We ran r2SCAN+rVV10 on SnIn<sub>2</sub>Te<sub>3</sub> in #139 and found that its computed bandgap is 0.00 eV. When LaBi2Te4I in P63mc is calculated with optB86b-vdW, the computed bandgap is 0.94 eV. When CuLiSb in #187 is calculated with r2SCAN meta-GGA, the density is 5.92 g/cm³, the formation energy ΔE<sub>cp</sub> relative to the most competing phases is 19 meV atom⁻¹ and the DOS(E<sub>F</sub>) is 0.17 per eV per atom. When Co₂DyB₂ in #139 is calculated with r2SCAN meta-GGA, the rigidity modulus is 116 GPa and the modulus of elasticity in tension is 280 GPa. We ran r2SCAN meta-GGA on MgSb<sub>2</sub>Se<sub>2</sub>S<sub>2</sub> in #186 and found that its optical permittivity ε<sub>opt</sub> is 11.58. When ZnSi<sub>7</sub>P<sub>2</sub> in #115 (carriers: electrons) is calculated with HSE06 with spin-orbit coupling where it matters, at 300 K, the electron density-of-states effective mass (HSE06) is 1.30 mₑ. We ran r2SCAN meta-GGA on the (10-13) face of ZrYB<sub>4</sub> in #191 and found that its surface energy γ is 2.61 J/m^2. We ran r2SCAN meta-GGA on Fe8Co7Ni in R3m and found that its rigidity modulus is 114 GPa and its modulus of elasticity in tension is 287 GPa. We ran r2SCAN meta-GGA on the (100) face of Sc<sub>4</sub>SrSi<sub>5</sub>O<sub>17</sub> in #11 and found that its surface energy γ is 1.10 J/m^2. We ran r2SCAN+rVV10 on WAl<sub>2</sub>SiON<sub>4</sub> in #156 and found that its BTE-calculated LTC along the a axis at 300 K using r2SCAN is 72.01 W m⁻¹ K⁻¹, its r2SCAN lattice thermal conductivity κ<sub>L</sub> in the b direction at 300 K from the phonon Boltzmann equation is 72.01 W m⁻¹ K⁻¹, its lattice thermal conductivity along the c axis at 300 K (BTE, r2SCAN) is 3.93 W m⁻¹ K⁻¹, its phonon MFP at 50% of cumulative κ<sub>L</sub> at 300 K from the Boltzmann transport equation with r2SCAN is 48.4 nm, its isotopically pure average lattice thermal conductivity at 300 K (r2SCAN, BTE) is 50.12 W m⁻¹ K⁻¹ and its four-phonon (4ph) share of scattering among the phonons responsible for heat transport at 300 K from the Peierls–Boltzmann equation in r2SCAN is 4.4 %. We ran GGA-PBEsol on YScSe3 in Pnma and found that its computed E<sub>g</sub>^dir is 1.32 eV. When the (110) face of BiO<sub>2</sub> in #136 is calculated with r2SCAN meta-GGA, the surface energy γ is 0.22 J/m^2. We ran HSE06 hybrid DFT on FeNaS<sub>2</sub> in #122 and found that its computed E<sub>g</sub>^dir is 2.77 eV. When Be<sub>5</sub>W<sub>2</sub>B<sub>4</sub> in #69 is calculated with GGA-PBEsol, the heat of formation is -0.01 eV atom⁻¹. When Os<sub>2</sub>Pa in #20 is calculated with r2SCAN meta-GGA, the electron group velocity at the Fermi surface is 1.27 10⁵ m/s. We ran r2SCAN's bands fitted to HSE06's (with spin-orbit coupling) on marcasite-type RuAs2 in Pnnm (temperature: 300, bands: hse06, carriers: electrons, doping: 19) and found that its band-gap energy of the bands employed, from HSE06 with spin-orbit coupling (SOC) is 0.97 eV.